Calculated properties

When Sc5Ge4 [Pnma] is calculated with r2SCAN+rVV10, the net moment is 0.00 μB/atom.

When Sr$_2$PdGa$_3$ [P-6m2] is calculated with r2SCAN meta-GGA, the net moment is 0.00 μB/atom.

We ran r2SCAN meta-GGA on Zr$_2$CTe [P6$_3$/mmc] and found that its net moment is 0.00 μB/atom.

When V$_2$IrB$_2$ [Pnnm] is calculated with r2SCAN meta-GGA, the net moment is 0.00 μB/atom.

When PbCu$_8$Si$_3$S$_{12}$ [P1] is calculated with B3LYP, the net moment is 0.00 μB/atom.

When LaBO3 [Pnma] is calculated with r2SCAN meta-GGA, the net moment is 0.00 μB/atom.

When PrSiS3 [P21/c] is calculated with r2SCAN meta-GGA (remark: 4f moments left out), the net moment is 0.00 μB/atom.

When NaBeMnF$_5$ [C2/c] is calculated with r2SCAN+U, the net moment is 0.00 μB/atom.

We ran r2SCAN+U on Mn$_2$GaO$_4$ [Imma] and found that its net moment is 0.00 μB/atom.

When Cu$_{15}$CdGa$_4$ [P4/mmm] is calculated with r2SCAN meta-GGA, the net moment is 0.00 μB/atom.

When BiCrSb$_{14}$Te$_{24}$ [Cm] is calculated with r2SCAN+rVV10, the net moment is 0.07 μB/atom.

We ran r2SCAN meta-GGA on HfPd$_5$ [Cmmm] and found that its net moment is 0.00 μB/atom.